DFT results

Compound; Space group; System; Functional; Result
Ti2GaN; P63/mmc; face: (0 0 1); r²SCAN+rVV10; "γ_(001) for the most stable termination 2.18 J m⁻²; Φ_(001) (most stable termination) 4.25 eV"
Ti4GaSi7; I-4m2; (106) surface; r2SCAN; surface formation energy 1.88 J m⁻²
Sn2Te3O8; Cmcm; -; r2SCAN; mean atomic volume 17.0 Å³/atom
Ba1 Se4 Tm2; Pnma; -; r2SCAN; "modulus of rigidity 32 GPa; tensile modulus 81 GPa"
YNi2Ga; Pnma; -; r²SCAN+rVV10; "modulus of rigidity 38 GPa; tensile modulus 104 GPa"
BaSb3; C2/m; (001) surface; r2SCAN; adsorption energy of intact H2O (r²SCAN) -0.69 eV
Hf1 P1 Si1; P4/nmm; -; r²SCAN+rVV10; heat of formation -0.85 eV per atom
TlCuZrS3; Cmcm; (010) surface; r²SCAN+rVV10; surface formation energy 0.34 J m⁻²
zinc blende HgTe; -; (100) surface plane, slab: large; r²SCAN+rVV10; "ΔE_ads(COOH) with the XC functional of this run 0.58 eV; ΔE_ads(HCOO) with the XC functional of this run 0.37 eV; relative adsorption energy ΔΔE_ads(COOH − HCOO) from the density functional employed in this trial 0.206 eV"
Ag1 Li2 Sn2; I4_1/amd; (103) surface plane; r²SCAN+rVV10; surface formation energy 0.80 J m⁻²
Al1 Mg2 Tm3; Cmmm; -; r2SCAN; "theoretical density 6.53 g/cm³; energy relative to competing phases 6 meV atom⁻¹; density of states at the Fermi level 0.73 per eV per atom"
Bi3SbS6; Pmc21; -; r²SCAN+rVV10; "theoretical density 6.26 g/cm³; energy relative to competing phases 3 meV atom⁻¹; E_coh 3.31 eV per atom"